formula  space group  case  theory  remark  result
diamond (carbon)  -  Be_C center, total magnetization (μB): 2 for q = 0, 1 for q = -1  HISS  the spin is unsure; such values missed their lab check  relaxation energy (charge 0, from the geometry of charge -1) 0.32 eV; Huang Rhys factor (charge 0, from the geometry of charge -1) 3.5; effective phonon energy (charge 0, along the 0/-1 configuration coordinate) 92 meV; relaxation energy (charge -1, from the geometry of charge 0) 0.40 eV; Huang Rhys factor (charge -1, from the geometry of charge 0) 3.4; effective phonon energy (charge -1, along the 0/-1 configuration coordinate) 119 meV
monoclinic HfO2  P21/c  Se on O's site, on the O site with 3 Hf neighbours at a mean 2.08 Å, net spin 0 μB at charge +2 and 1 μB at charge +1  DD-r2SCAN  it has rearranged away from the named sites; a lower electronic state was found; one charge is never the lowest (negative U); such values missed their lab check  relaxation energy (charge +2, from the geometry of charge +1) 2.03 eV; Huang Rhys factor (charge +2, from the geometry of charge +1) 55; effective phonon energy (charge +2, along the +2/+1 configuration coordinate) 34 meV; relaxation energy (charge +1, from the geometry of charge +2) 2.18 eV; Huang Rhys factor (charge +1, from the geometry of charge +2) 90; effective phonon energy (charge +1, along the +2/+1 configuration coordinate) 22 meV
beta-trisilicon tetranitride  P6₃/m, no. 176  Siᵢ center, spin-polarized, total moment 1 μB at charge state -3 and 0 μB at charge state -4, not the lowest-energy structure but a metastable one at charge state -3  DD-r2SCAN  an unsure charge correction; such values missed their lab check  relaxation energy (charge -3, from the geometry of charge -4) 1.11 eV; Huang Rhys factor (charge -3, from the geometry of charge -4) 21; effective phonon energy (charge -3, along the -3/-4 configuration coordinate) 46 meV; relaxation energy (charge -4, from the geometry of charge -3) 1.06 eV; Huang Rhys factor (charge -4, from the geometry of charge -3) 19; effective phonon energy (charge -4, along the -3/-4 configuration coordinate) 48 meV
monoclinic InGaZnO₄ (indium gallium zinc oxide)  P2/m, no. 10  S_O center, no cation disorder, O site with first shell of 3 In + 1 Zn at mean distance 2.12 Å, net spin moment 0 μB in charge state +4 and 1 μB in charge state +3  DD-r2SCAN  it has rearranged away from the named sites; one charge is never the lowest (negative U); an unsure charge correction; such values missed their lab check  relaxation energy (charge +4, from the geometry of charge +3) 2.93 eV; Huang Rhys factor (charge +4, from the geometry of charge +3) 64; effective phonon energy (charge +4, along the +4/+3 configuration coordinate) 44 meV; effective phonon energy (charge +3, along the +4/+3 configuration coordinate) 22 meV
alpha-quartz silicon(IV) oxide  -  B_Si center, spin-polarized, total moment 2 μB at charge state +1 and 1 μB at charge state 0, not the lowest-energy structure but a metastable one at charge state +1  r2SCAN  the same atoms are lower as another defect; one charge would lose its carrier to a band; such values missed their lab check  relaxation energy (charge 0, from the geometry of charge +1) 0.55 eV
diamond-cubic germanium  -  Mn_Ge center, total magnetization (μB): 3 for q = 0, 4 for q = -1  DD-r2SCAN  may be a broken-symmetry spin state; depends on the cell's size; such values missed their lab check  relaxation energy (charge 0, from the geometry of charge -1) 0.03 eV; Huang Rhys factor (charge 0, from the geometry of charge -1) 4.1; effective phonon energy (charge 0, along the 0/-1 configuration coordinate) 8 meV; relaxation energy (charge -1, from the geometry of charge 0) 0.04 eV; Huang Rhys factor (charge -1, from the geometry of charge 0) 4.3; effective phonon energy (charge -1, along the 0/-1 configuration coordinate) 10 meV
zinc blende SiGe  -  Co_Si center, ordered compound, not a random alloy, M_tot(q = -1) = 2 μB, M_tot(q = -2) = 3 μB  HSE06  such values missed their lab check  relaxation energy (charge -1, from the geometry of charge -2) 0.08 eV; Huang Rhys factor (charge -1, from the geometry of charge -2) 5.1; effective phonon energy (charge -1, along the -1/-2 configuration coordinate) 15 meV; relaxation energy (charge -2, from the geometry of charge -1) 0.09 eV; Huang Rhys factor (charge -2, from the geometry of charge -1) 5.7; effective phonon energy (charge -2, along the -1/-2 configuration coordinate) 16 meV
beta-gallium sesquioxide  C2/m, no. 12  Hᵢ–Vac_O, 3-fold Ga-coordinated O site, mean distance 1.91 Å, total magnetic moment 1 μB for q = +2 and 0 μB for q = +1, metastable configuration for q = +1  DD-r2SCAN  one charge is never the lowest (negative U); the pair isn't bound at some charges; such values missed their lab check  relaxation energy (charge +2, from the geometry of charge +1) 1.39 eV; Huang Rhys factor (charge +2, from the geometry of charge +1) 46; effective phonon energy (charge +2, along the +2/+1 configuration coordinate) 26 meV; relaxation energy (charge +1, from the geometry of charge +2) 1.31 eV; Huang Rhys factor (charge +1, from the geometry of charge +2) 43; effective phonon energy (charge +1, along the +2/+1 configuration coordinate) 26 meV
diamond cubic Si  Fd-3m  Se on Si's site next to a vacancy of Si, net spin 1 μB at charge +1 and 2 μB at charge 0  HISS  the spin is unsure; such values missed their lab check  relaxation energy (charge +1, from the geometry of charge 0) 0.18 eV; Huang Rhys factor (charge +1, from the geometry of charge 0) 13; effective phonon energy (charge +1, along the +1/0 configuration coordinate) 14 meV; relaxation energy (charge 0, from the geometry of charge +1) 0.30 eV; Huang Rhys factor (charge 0, from the geometry of charge +1) 20; effective phonon energy (charge 0, along the +1/0 configuration coordinate) 15 meV
baddeleyite (zirconium(IV) oxide)  -  Os_Zr center, total magnetization (μB): 3 for q = +1, 2 for q = 0  HSE06  such values missed their lab check  relaxation energy (charge +1, from the geometry of charge 0) 0.85 eV; Huang Rhys factor (charge +1, from the geometry of charge 0) 15; effective phonon energy (charge +1, along the +1/0 configuration coordinate) 50 meV; relaxation energy (charge 0, from the geometry of charge +1) 0.84 eV; Huang Rhys factor (charge 0, from the geometry of charge +1) 15; effective phonon energy (charge 0, along the +1/0 configuration coordinate) 49 meV
hexagonal gallium mononitride  -  Nb_Ga center, total magnetization (μB): 0 for q = +2, 1 for q = +1  DD-r2SCAN  such values missed their lab check  relaxation energy (charge +2, from the geometry of charge +1) 0.69 eV; Huang Rhys factor (charge +2, from the geometry of charge +1) 13; effective phonon energy (charge +2, along the +2/+1 configuration coordinate) 50 meV; relaxation energy (charge +1, from the geometry of charge +2) 0.67 eV; Huang Rhys factor (charge +1, from the geometry of charge +2) 13; effective phonon energy (charge +1, along the +2/+1 configuration coordinate) 47 meV
sapphire (aluminum(III) oxide)  -  Vac_O center, total magnetization (μB): 1 for q = -1, 0 for q = -2  DD-r2SCAN  one charge is never the lowest (negative U); a lower electronic state was found; such values missed their lab check  relaxation energy (charge -1, from the geometry of charge -2) 1.60 eV; Huang Rhys factor (charge -1, from the geometry of charge -2) 30; effective phonon energy (charge -1, along the -1/-2 configuration coordinate) 46 meV; relaxation energy (charge -2, from the geometry of charge -1) 1.53 eV; Huang Rhys factor (charge -2, from the geometry of charge -1) 28; effective phonon energy (charge -2, along the -1/-2 configuration coordinate) 46 meV
4H-carborundum  -  Au_Si center, hexagonal Si site, spin moment 3 μB in charge state 0 and 2 μB in charge state -1  HSE06  such values missed their lab check  relaxation energy (charge 0, from the geometry of charge -1) 0.26 eV; Huang Rhys factor (charge 0, from the geometry of charge -1) 5.7; effective phonon energy (charge 0, along the 0/-1 configuration coordinate) 35 meV; relaxation energy (charge -1, from the geometry of charge 0) 0.26 eV; Huang Rhys factor (charge -1, from the geometry of charge 0) 5.6; effective phonon energy (charge -1, along the 0/-1 configuration coordinate) 36 meV
HfZrO4  Pc  interstitial H, net spin 0 μB at charge +1 and 1 μB at charge 0  HSE06  one charge is never the lowest (negative U); such values missed their lab check  relaxation energy (charge +1, from the geometry of charge 0) 1.21 eV; Huang Rhys factor (charge +1, from the geometry of charge 0) 24; effective phonon energy (charge +1, along the +1/0 configuration coordinate) 45 meV; effective phonon energy (charge 0, along the +1/0 configuration coordinate) 42 meV
bixbyite diindium trioxide  -  S_O center, total magnetization (μB): 0 for q = +6, 1 for q = +5  HSE06  it has rearranged away from the named sites; the same atoms are lower as another defect; a lower electronic state was found; one charge is never the lowest (negative U); an unsure charge correction; from an extrapolated curve; such values missed their lab check  relaxation energy (charge +5, from the geometry of charge +6) 2.34 eV